According to r²SCAN+rVV10, the reaction N-H* + Ti(OEt)4 → N-Ti(OEt)3* + EtOH (first ligand exchange) on (0001) surface of β-Si₃N₄ covered with NH₂ (6.0 nm⁻²) and NH (6.0 nm⁻²) (1.50 nm² supercell) has a vacuum-aligned highest occupied eigenvalue of the slab in the final state without any gas-phase product of -4.05 eV, an E_LUMO − E_vac of the slab after reaction, with any gaseous byproduct removed of -1.30 eV and a Δμz per cell (z outward, surface after the step minus surface before, any gaseous product removed) of 0.16 e Å.
According to r²SCAN+rVV10, the reaction O-GaEt2* + N2H4 → O-GaEt(NHNH2)* + C2H6 (co-reactant's ligand exchange; following O-H* + GaEt3 → O-GaEt2* + C2H6; the grafted Ga is bonded to one O and one OH of the surface) on α-cristobalite SiO2(101) with 4.9 single silanols per nm² (1.63 nm² cell) has an ε_HOMO of the starting slab relative to the vacuum level of -6.14 eV, a vacuum-referenced LUMO level of the slab prior to the reaction of -1.47 eV, a vacuum-aligned highest occupied eigenvalue of the slab in the final state without any gas-phase product of -5.42 eV and an E_LUMO − E_vac of the slab after reaction, with any gaseous byproduct removed of -1.30 eV.